First-principles data

Q: What does HSE06 give for the yttrium phosphide Y3P2 (R-3m, No. 166) (remark: without LO-TO splitting)?
A: The highest optical phonon frequency at Γ is 310 cm⁻¹.

Q: What does PBEsol give for BaSrO2 (P-6m2) (remark: without LO-TO splitting)?
A: The highest optical phonon frequency at Γ is 449 cm⁻¹.

Task: estimate the PBEsol result for the hafnium tantalum fluoride HfTaF6 (Fm-3m, No. 225) (remark: doubtful: a missing or small moment may come from starting with too little spin, or none; without LO-TO splitting).
Answer: highest optical phonon frequency at Γ 554 cm⁻¹

Q: What does r²SCAN+D3(BJ) give for C7H12Cl6N6O6 (C2, No. 5) (at 1 GPa) (remark: without LO-TO splitting)?
A: The highest optical phonon frequency at Γ is 3763 cm⁻¹.

Q: What does PBEsol give for the Sr-Li-Cu compound SrLi2Cu (Cmcm, No. 63) (remark: without LO-TO splitting)?
A: The highest optical phonon frequency at Γ is 334 cm⁻¹.

Task: estimate the MACE-MPA-0 (machine-learned potential) result for Pb6 S8 Si1 (F-43m, No. 216) (remark: without LO-TO splitting).
Answer: highest optical phonon frequency at Γ 465 cm⁻¹

Task: estimate the EAM (force field) result for Mg4Pt2PdAg (R-3m) (remark: without LO-TO splitting).
Answer: highest optical phonon frequency at Γ 297 cm⁻¹

Q: What does LDA give for the cesium zinc cobalt hydride CsZnCoH6 (P312, No. 149) (remark: without LO-TO splitting)?
A: The highest optical phonon frequency at Γ is 1944 cm⁻¹.